Simulation summary

rMS-RPBEl gives palladium hafnium germanide (Pd6HfGe4) (No. 187) a computed band gap of 0.00 eV.